Calculations on the (114) surface of D023 HfAl3 (I4/mmm) (slab: large) with RPBE yield an Ead of F using RPBE of -1.752 eV.
With RPBE, we obtain for the tetragonal TaMoN (001) surface (P4/nmm) (slab: large) an Ead of F using RPBE of -1.576 eV.
Calculations on the trigonal MgAl₂Si₂ (0001) surface (P-3m1) (slab: large) with RPBE yield an Ead of F using RPBE of -2.10 eV.
Calculations on orthorhombic Ti₄ZnGa₃ (Fmmm) (slab: large) with RPBE (remark: −2.02 eV and −2.21 eV on other faces) yield an Ead of F using RPBE of -1.61 eV.
Calculations on the orthorhombic Ti₂ZnN (010) surface (Cmcm) (slab: large) with RPBE yield an Ead of F using RPBE of -1.253 eV.
Calculations on the trigonal Ti₆Pb₂O (0001) surface (P-3m1) with RPBE yield an Ead of F using RPBE of -2.60 eV.
With RPBE, we obtain for the tetragonal Zr₅BN₄ (001) surface (I4/m) (slab: large) an Ead of F using RPBE of -1.728 eV.
Calculations on the hexagonal Ti₂SiN (10-10) surface (P6₃/mmc) (slab: large) with RPBE yield an Ead of F using RPBE of -1.661 eV.
Calculations on the B1 tantalum carbide (100) surface (slab: large) with RPBE yield an Ead of F using RPBE of -1.35 eV.